Simulation summary

TaZrN$_3$ (Ibca, #73), double counting: following, bands: pbesol, kelvin: 600 by PBEsol+DMFT at 600 K → magnetic-ion contribution to the states at the poorer edge of the DMFT gap (0 if there is no gap or a wide band sets it) 0.00 %
Al$_2$ZnGeN$_4$ (Pmn2$_1$, #31) by r²SCAN → density ρ 4.73 g/cm³, formation energy with respect to competing phases -3 meV atom⁻¹, cohesive energy E$_c$ 4.94 eV/atom
OsAsTe (P2$_1$/c, #14) by r²SCAN → net magnetic moment μ 0.00 μB per atom
CaSnO3 (R-3) by r²SCAN → first-step weight loss due to O$_2$ release 7.7 %
C$_3$N$_3$F$_3$ (C2/c, #15) by r²SCAN+D4 → V/N 13.4 A^3/atom
MnCd$_2$Te$_3$ (P3m1, #156) by the RPA on the spins' coupling (on r²SCAN+U's orbitals) → E$_{AFM}$ − E$_{FM}$ (RPA) -14 meV per magnetic atom, exchange coupling J through a single anion (RPA) -3.5 meV
GaCuSiSe$_4$ (I-4, #82) by AFQMC on cohesion (against r²SCAN+rVV10) → AFQMC correction to E$_{coh}$ -0.10 eV/atom
Ga$_4$AuRh$_5$ (P4/mmm, #123) by r²SCAN → computed energy gap 0.00 eV
MgGeAsP (I2$_1$2$_1$2$_1$, #24) by r²SCAN+rVV10 → compression modulus 67 GPa
Bi$_2$ZnTi$_4$ (I4/mcm, #140) by r²SCAN+DMFT at 600 K with a fixed double counting, paramagnetic → paramagnetic DMFT band gap 0.0 eV, m*/m$_{DFT}$ from DMFT 1.45, DMFT Sommerfeld coefficient per mole of formula units 32.9 mJ/(mol K²), highest DMFT-calculated instantaneous local moment along the quantization axis 1.70 Bohr magnetons, largest screened local moment along one axis from paramagnetic DMFT 0.45 Bohr magnetons
La3Si2 (P4/mbm) by r²SCAN → critical tensile strain ε$_c$ at peak stress 36 %, ideal tensile strength in the [001] direction 11.4 GPa
SnCrCuSe$_4$ (Imma, #74) by r²SCAN → V/N 22.1 A^3/atom